Calculated properties

At the r2SCAN+D4 level, H2BPO5 [P1] shows a total magnetic moment per atom of 0.00 μ_B/atom. At the r2SCAN+rVV10 level, CsBeSi3P5 [C2/c] shows a total magnetic moment per atom of 0.00 μ_B/atom. At the DFT-r2SCAN level, Sr₃Pd₄H₁₁ [Fmm2] shows a total magnetic moment per atom of 0.00 μ_B/atom. At the DFT-r2SCAN level, NaBa₂Ca₂B₃N₆ [C2/m] shows a total magnetic moment per atom of 0.00 μ_B/atom. At the r2SCAN+rVV10 level, Ca4SiTe2 [I-42d] shows a total magnetic moment per atom of 0.00 μ_B/atom. According to DFT-r2SCAN, Fe16Ag2Ga5Te4 [P4/mmm] has a total magnetic moment per atom of 0.00 μ_B/atom. According to DFT-r2SCAN, CaLa₂Al₃O₉ [P-3c1] (remark: the magnetic order is undecided) has a total magnetic moment per atom of 0.06 μ_B/atom. According to r2SCANh, La₈Ta₇PO₃₂ [P1] has a total magnetic moment per atom of 0.00 μ_B/atom. At the DFT-r2SCAN level, Hg₁₀Zn₆BeTcO₁₈ [P1] (remark: the magnetic order is undecided) shows a total magnetic moment per atom of 0.08 μ_B/atom. According to r2SCAN+rVV10, 1T-VSe₂ [P-3m1] (remark: the magnetic order is undecided) has a total magnetic moment per atom of 0.36 μ_B/atom. According to DFT-r2SCAN, KNa₃GeNb₂TeO₁₂ [R3] has a total magnetic moment per atom of 0.00 μ_B/atom. According to DFT-r2SCAN, Ca₆GeAsN₂ [P4₂/mnm] has a total magnetic moment per atom of 0.00 μ_B/atom.